Ti2Ir6B (P4/mmm), Ir-site Fe (13-fold site), substitution level 1/24 | r2SCAN meta-GGA | N(E) within ~0.4 eV of E_F 0.358 states/eV per atom | spin polarisation in the vicinity of the Fermi level -1.41 % | cell spin magnetic moment 1.438 μB | highest spin moment of any atom 2.142 μB
Ti2PdGe2 (P4/mbm) | DFT (PBEsol) | N(E) within ~0.4 eV of E_F 0.678 states/eV per atom | Voigt–Reuss–Hill shear modulus 82.35 GPa | modulus of elasticity (Hill average) 209.6 GPa | C11 258.9 GPa | C12 112.4 GPa | C13 112.8 GPa
SrAuZn2Ge (Fmm2) | DFT (PBEsol) | N(E) within ~0.4 eV of E_F 0.319 states/eV per atom
Sr2Au3Al4Sb (P-4m2), neutral vacancy on the Au sublattice (4-fold site), 30-atom supercell | DFT (PBEsol) | N(E) within ~0.4 eV of E_F 0.390 states/eV per atom
B2 VRu (Pm-3m), Lu substituting for V, 1 in 16 | DFT-LDA (remark: doubtful) | N(E) within ~0.4 eV of E_F 1.446 states/eV per atom
La3Pt4 (R-3), Y substituting for La, 1 in 12 | DFT (PBEsol) | N(E) within ~0.4 eV of E_F 0.483 states/eV per atom
Ca2Ir3Si (R-3m), neutral H at an interstitial site, 24-atom supercell | DFT (PBEsol) | N(E) within ~0.4 eV of E_F 0.609 states/eV per atom
La2GaAl7 (P-4m2) | HSE06 hybrid DFT | N(E) within ~0.4 eV of E_F 0.386 states/eV per atom